First-principles data

LaAuTl<sub>2</sub> in Cmcm, No. 63 | r2SCAN+rVV10 | G-modulus: 23 GPa | modulus of elasticity in tension: 62 GPa
K2Pd3P2 in Cmcm | DFT-r2SCAN | mean atomic volume: 24 Å³ per atom
TiSeI in P21/m, (100) surface | r2SCAN+rVV10 | E<sub>vac</sub> − E<sub>F</sub>: 4.7 eV
NaNdO<sub>2</sub> in I4<sub>1</sub>/amd, No. 141, start: r²SCAN | GW (G0W0@r2SCAN) (remark: 4f levels left out) | theoretical E<sub>g</sub>: 5.6 eV
Ag<sub>2</sub>BiO<sub>3</sub> in Pnn2, No. 34 | an optimally tuned hybrid (PBE-based, with a spin-orbit correction) | min. direct gap minus E<sub>g</sub> (optimally tuned hybrid DFT): 0.01 eV
Mg2ZnS3 in Cc, (33-1) surface | r2SCAN+rVV10 | surface energy γ: 0.7 J/m^2
Ruddlesden-Popper SrNdCoO<sub>4</sub> in I4mm, No. 107 | DFT-r2SCAN (remark: without LO-TO splitting) | top zone-centre optical mode: 599 cm⁻¹
Ag<sub>4</sub>ScGa<sub>3</sub>(SO<sub>4</sub>)<sub>8</sub> in C2/m, No. 12 | r2SCANh | theoretical E<sub>g</sub>: 4.6 eV